Computed values

When HfSn<sub>3</sub>Se<sub>8</sub> (P2/m) is calculated with PBE+D3(BJ), the average volume per atom is 25 A^3/atom.
When the silicon-I(110) surface (hydrogen-terminated film, 15.4 Å thick) is calculated with DFT-LDA, the IP is 4.8 eV.
We ran optB88-vdW on BiSbSeTe<sub>2</sub> (R3m) and found that its average volume per atom is 34 A^3/atom.
We ran AM05 on the CaBi<sub>2</sub>(001) surface (Cmcm) (d<sub>slab</sub> = 4.5 Å) and found that its γ<sub>surf</sub> is 0.5 J m⁻².